Calculated properties

monoclinic hafnium oxide [P21/c, no. 14], Hg_Hf center, charge -1, spin 1/2, about C1 symmetry, nucleus: Hf with 7 O at 2.01 to 2.32 Å, 4.65 Å from the atom with the most spin by HSE (remark: the isotropic part lacks core polarization) => isotropic component of the ¹⁷⁷Hf hyperfine tensor 13.4 MHz, axial part (A∥ − A_iso)/2 of the ¹⁷⁷Hf hyperfine tensor 2.54 MHz